Computed values

crystal	space group	functional	result
Ba2AgO	Cmme	r²SCAN+rVV10	formation energy from the elements -1.41 eV per atom
Nb₄Os₄TcY	P4/mmm	linear response in r²SCAN	electron-phonon coupling constant λ (r2SCAN) 0.56
Ge2As2Te5	P-3m1	optB86b-vdW	magnetization M 0.00 μB per atom
Ba₂NiO₅Ti	P4/mmm	DFT-HSE06	calculated lowest direct bandgap 3.20 eV
Cl₆Li₂Th	P-31m	r²SCAN+U	formation energy from the elements -2.28 eV per atom
C₃Li	P6/mmm	DFT-r2SCAN	density ρ 2.41 g/cc; decomposition energy ΔEd (compound minus competing phases) 84 meV per atom; cohesive energy 6.06 eV per atom; density of states at the Fermi energy 0.11 per eV per atom
CsO₃Ta	R3m	DFT-HSE06	calculated lowest direct bandgap 5.04 eV
Na₃O₄Sb	P2/c	DFT-r2SCAN	proportion of κL due to wave-like phonon tunnelling at 300 K (Boltzmann equation, r2SCAN) 11 %; κph anisotropy ratio (max/min, 300 K, r2SCAN-BTE) 1.55; lattice thermal conductivity along the least conductive direction at 300 K (BTE, r2SCAN) 2.67 W/m-K; mean relative phonon linewidth at 300 K (r2SCAN) 2.9 %; r2SCAN-BTE phonon thermal conductivity at 300 K, maximised over all directions 4.15 W/m-K; r2SCAN BTE mean free path Λ50 at 50% thermal conductivity accumulation at 300 K 21.7 nm